First-principles data

At the r²SCAN+rVV10 level, a free-standing (111) film of 5 cation layers cut from cubic (Fm-3m) ZrO2 (with 2 × (O replaced by 2 F) on each face per 45 Å² cell) (remark: not checked against measurements) shows a ΔE_bulk of the parent phase relative to the m-phase (P21/c) of 138.1 meV per cation.
According to LDA on r²SCAN+rVV10 geometries, a t-Hf₀.₅Zr₀.₅O₂ (100) slab in vacuum (P42/nmc, 8 cation layers) (indexed on a 3.6 × 3.6 × 5.2 Å cell, Hf and Zr in alternate planes, with 1 NH3 taken up on each face per 37 Å² cell) (remark: not checked against measurements) has a ΔE_bulk of the parent phase relative to the m-phase (P21/c) of 84.5 meV per cation.